Simulation summary

DFT-PBEsol run on IrMo [P-6m2, no. 187], (11-20) face, 6.9 Å film finished: density of states within about 0.2 eV of the Fermi level = 1.128 states/eV per atom
DFT-PBE run on L12 Cu3Pt, (111) face, 10.8 Å film finished: density of states within about 0.2 eV of the Fermi level = 0.381 states/eV per atom
optB88-vdW run on CoPd [Pmmn], (100) surface, 6.6 Å film finished: density of states within about 0.2 eV of the Fermi level = 1.148 states/eV per atom, spin polarisation near the Fermi level = -68.20 %, largest spin moment on one atom = 2.024 μB
PW91 run on MnP, (001) film, about 9 Å thick, with Te for the outermost P finished: density of states within about 0.2 eV of the Fermi level = 0.626 states/eV per atom, spin polarisation near the Fermi level = -47.23 %, largest spin moment on one atom = 2.432 μB
DFT-PBE run on TiWO4 [Cmmm, no. 65], (100) face, 13.4 Å film finished: density of states within about 0.2 eV of the Fermi level = 0.543 states/eV per atom
DFT-PBE run on MnP-type vanadium monoarsenide [Pnma, no. 62], (001) face, 12.5 Å film finished: density of states within about 0.2 eV of the Fermi level = 0.850 states/eV per atom
DFT-PBEsol run on bcc molybdenum, (111) face, 6.3 Å film finished: density of states within about 0.2 eV of the Fermi level = 1.056 states/eV per atom
revPBE run on HfTi2C3 [P-3m1], (10-10) surface, 5.5 Å film finished: density of states within about 0.2 eV of the Fermi level = 0.718 states/eV per atom
DFT-PBE run on TiGeSb [P4/nmm], (100) surface, 7.4 Å film finished: density of states within about 0.2 eV of the Fermi level = 0.750 states/eV per atom
DFT-PBE run on lautite (CuAsS), (001) face, 8.2 Å film finished: density of states within about 0.2 eV of the Fermi level = 0.541 states/eV per atom
revPBE+D3(BJ) run on SrBa [Cmmm, no. 65] finished: density of states within about 0.2 eV of the Fermi level = 1.093 states/eV per atom, mean Fermi velocity = 3.375 10⁵ m/s
DFT-PBE run on Al2CdPt [P-3m1, no. 164], (10-10) face, 10.7 Å film finished: density of states within about 0.2 eV of the Fermi level = 0.369 states/eV per atom